Computed values

hexagonal WMo2CrN4 [P-6m2, hexagonal] by hybrid DFT (HSE06) -> DOS near EF (about ±0.4 eV) 0.395 states/eV per atom
Ta2ReS5Se [Cm] by DFT (LDA) -> DOS near EF (about ±0.2 eV) 0.384 states/eV per atom
hexagonal V4AgGaC2(11-20) surface [P-6m2, hexagonal], thickness t = 4.3 Å by HSE12 -> DOS near EF (about ±0.2 eV) 0.391 states/eV per atom
rock-salt GaAs [Fm-3m] by rSCAN -> DOS near EF (about ±0.4 eV) 0.465 states/eV per atom
SiCO4 [P1] by DFT (r2SCAN) -> C–neighbour distance averaged over the 4 closest atoms 1.388 Å
LiScC2O6 [R-3], neutral C interstitial, 30-atom cell, from the pure elements by DFT (r2SCAN) -> formation energy 4.55 eV
tetragonal Ta3Pd2 [I4/mmm, tetragonal] by DFT-PBEsol (remark: doubtful: it relaxed to a cell whose proportions differ from the given one's by over 8%) -> DOS near EF (about ±0.4 eV) 0.724 states/eV per atom
tetragonal TiRh2Si(100) surface [I4/mmm, tetragonal], thickness t = 3.9 Å by HSE12s+SOC -> calculated band gap 0.00 eV
ScAl3Ge2Se2 [I4/mmm] by DFT-PBEsol -> compression modulus 76 GPa
triclinic Pb6SSe2Te3 [P1, triclinic], neutral fluorine at an interstitial site (F_{i}), 24-atom supercell, elemental reference states by PET-MAD-S 1.6 (machine-learned potential) -> formation energy -2.95 eV
monoclinic NiPS(001) surface [P21/c, monoclinic], thickness t = 10.9 Å by DFT-PBEsol -> γ_surf 0.53 J/m^2
tetragonal GaBi2(100) surface [I4/mmm, tetragonal], thickness t = 9.3 Å by DFT-PBEsol -> γ_surf 0.51 J/m^2
LiBa2RuO6 [Fm-3m], Sr substituting for Ba, 1 in 8 by DFT-PBEsol (remark: doubtful) -> substitution energy 0.19 eV
hexagonal Ba3CrN3 [P63/m, hexagonal], substitutional carbon on the nitrogen site (C_{N}), 1 out of 12 by DFT-PBEsol -> substitution energy 2.64 eV
Fe2Co3, thin film exposing the (0001) face, t_film ≈ 10 Å, surface ∥ parent {111}_cubic, outermost Fe → Ni by DFT (r2SCAN) -> workfunction 4.75 eV
monoclinic La2Ag3Cu2 [C2/m, monoclinic], neutral lanthanum vacancy defect (Vac_{La}), calculated in a cell of 28 atoms by DFT (r2SCAN) -> average outward breathing displacement of the defect's nearest neighbours -0.073 Å, largest host-atom relaxation distance 0.298 Å